NbMoN2 [R-3m] by SevenNet-0 (machine-learned potential) (remark: doubtful: it relaxed to a cell whose proportions differ from the given one's by over 8%) → heat of formation -0.52 eV/atom
AsSbSe3 [R3m] by PET-OMAD-S+D3(BJ) (machine-learned potential) → heat of formation -0.18 eV/atom
MnRuCo2Ge2 [P-3m1] by GGA-PBEsol (remark: doubtful: it includes the strain energy of another functional's geometry) → heat of formation -0.24 eV/atom
half-Heusler ZrCoBi by GGA-PBEsol → heat of formation -0.50 eV/atom